Q: What does HSE06 give for Y3Cu4Ge4 [Immm]?
A: The theoretical bandgap is 0.0 eV.

Task: estimate the HSE06 result for Mo2Ru7Co3 [Pm].
Answer: electronic density of states near the Fermi level (within about 0.4 eV) 0.575 states/eV per atom, spin polarization P close to the Fermi level -4.91 % and largest on-site spin moment 2.275 μ_B

Task: estimate the PET-OMat-S (machine-learned potential) result for Cr₄WMn [#51].
Answer: average volume per atom 13 Å³ per atom

Q: What does revPBE0 give for Cd₄SSe₃ [#65]?
A: The theoretical minimum direct band gap is 1.216 eV.

Task: estimate the HISS result for MgAu₃Mn [#11] (on the lattice of MnAu3Al).
Answer: total magnetic moment per atom 0.9 Bohr magnetons per atom

Q: What does rVV10 give for CHN₅O₃ [#9]?
A: The VRH shear modulus G is 9.04 GPa, the aggregate Young's modulus Y (VRH) is 22.70 GPa and the Voigt-Reuss-Hill Poisson ratio ν_VRH is 0.256.

Q: What does r2SCAN give for OsU₂C₂ [#139] (+3.6% biaxial strain in the (001) plane, other dimensions held)?
A: The electronic density of states near the Fermi level (within about 0.2 eV) is 0.963 states/eV per atom, the spin polarization P close to the Fermi level is 56.92 % and the largest on-site spin moment is 1.003 μ_B.

Task: estimate the rev-vdW-DF2+SOC result for TaFe2 [Fd-3m].
Answer: electronic density of states near the Fermi level (within about 0.2 eV) 1.260 states/eV per atom, largest on-site spin moment 1.498 μ_B and largest magnitude of the atomic orbital moment μL 0.110 μ_B

Q: What does HSE06 give for TaLa₃S₇ [#63]?
A: The theoretical bandgap is 2.0 eV.

Q: What does PET-OMat-S (machine-learned potential) give for VTi₈ [#139] (remark: without LO-TO splitting)?
A: The highest Γ-point phonon frequency is 221 cm-1.

Task: estimate the PBEsol result for Pt₇Fe₂ [#162] (+0.5% uniaxial strain along [0001]).
Answer: lattice parameter along the a axis 4.738 Å, c-axis length 6.691 Å, density 18.86 g cm⁻³, average nearest-neighbor distance ⟨dNN⟩ 2.671 Å, shortest Fe–neighbor distance in the first coordination shell 2.668 Å and longest center-to-vertex distance in the Fe coordination polyhedron 2.735 Å

Task: estimate the r²SCAN+rVV10 result for CH₃Cl [#36].
Answer: theoretical minimum direct band gap 6.182 eV

Q: What does PBEsol give for Hg₆S₅Se [#21]?
A: The formation energy is -0.2 eV per atom.

Task: estimate the LDA result for Co₂RuTa [#139].
Answer: electronic density of states near the Fermi level (within about 0.2 eV) 0.856 states/eV per atom and Fermi-surface average of vF 2.930 10⁵ m/s

Task: estimate the LDA result for Zn₂SrRb₂S₄ [#12] (remark: doubtful: it includes the strain energy of another functional's geometry).
Answer: formation energy -1.4 eV per atom

Task: estimate the HSE06 result for Tl₃ZnAsSe₄ [#1] (+1% biaxial strain in the (001) plane, other dimensions held).
Answer: theoretical minimum direct band gap 0.776 eV, total energy per atom referenced to zero strain 1.082 meV per atom and mean in-plane stress (negative in compression) 0.622 GPa

Q: What does r2SCAN give for Rb₄Te₃Se [#6] (+3% biaxial strain in the (001) plane, other dimensions held)?
A: The theoretical minimum direct band gap is 1.325 eV.

Task: estimate the PBEsol result for Ga₃In₃PAs₅ [#146] (+1% uniaxial strain along [0001]).
Answer: total energy per atom referenced to zero strain 0.885 meV per atom and σ_uniaxial (tensile > 0) 1.191 GPa

Q: What does r2SCAN give for SnCuAgTe₃ [#11]?
A: The electronic density of states near the Fermi level (within about 0.4 eV) is 0.446 states/eV per atom.

Task: estimate the PBEsol result for Co5GaC2 [Immm].
Answer: lattice parameter along the a axis 2.820 Å, lattice constant b 4.952 Å, c-axis length 10.70 Å, density 8.635 g cm⁻³, average nearest-neighbor distance ⟨dNN⟩ 2.008 Å and shortest C–neighbor distance in the first coordination shell 1.907 Å

Q: What does r²SCAN+rVV10 give for ZrAl₂SrO₆ [#155] (remark: doubtful)?
A: The hole conductivity effective mass (directional harmonic mean) is 1.903 m_0.

Task: estimate the r2SCAN result for FeRbCl₃ [#221].
Answer: formation energy -1.5 eV per atom

Task: estimate the PBEsol0 result for Cd₃S₂Se [#115].
Answer: theoretical minimum direct band gap 2.321 eV

Task: estimate the EAM (force field) result for W₂Ta₁₂TiZr [#202].
Answer: average volume per atom 19 Å³ per atom